Calculated properties

crystal	symmetry	case	theory	¹³C isotropic hyperfine parameter a_iso [MHz]	b(¹³C) (where A∥ = a + 2b) [MHz]	local spin population from Voronoi analysis [electrons]
4H-SiC	P63mc	interstitial N, 4H polytype, charge 0, spin 1/2, about Cs symmetry, nucleus: C with 1 N at 1.37 Å and 2 Si at 1.79 Å, with the most spin	PBEsol on HSE06 geometries	45.5	57.3	0.594